## Cl–Si(100)(2×1) with one Si–Cl bond per dimer atom, surface Si atom (bonded to Cl and 2 Si, and to O of the adsorbate; 1.9 Å below the adsorbate-free surface's top heavy atom) beside reacted MeCHO (inserted into a surface Si-Si bond), surface concentration Γ = 0.85 nm⁻²
r²SCAN ΔSCF on r²SCAN+rVV10 geometries results
remark: other products may be lower
Si 2p3/2 binding energy (referenced to the vacuum level of the adsorbate-free surface, calibrated to one measured line): 106.42 eV
EB(Si 2p3/2) − EB(substrate Si 2p3/2): 1.49 eV
Si 2p3/2 initial-state shift vs. the substrate line: 0.92 eV
final-state term of ΔEB(Si 2p3/2) relative to the substrate peak: 0.57 eV